## clean (111) surface of iridium, surface Ir atom (bonded to 9 Ir, and to In of the adsorbate; level with the adsorbate-free surface's top heavy atom; one of 3 alike) beside reacted InCl3 (split into Cl2In (on Ir) and Cl (on Ir)), adsorption density 0.98 nm⁻²
r2SCAN on r2SCAN+rVV10 geometries results
remark: other products may be lower
Bader charge of Ir (ground state): -0.21 e
Bader charge of Ir (with the core hole, counting its charge): -0.36 e
range of the initial-state Ir 4f7/2 shifts over the like atoms (highest less lowest): 0.12 eV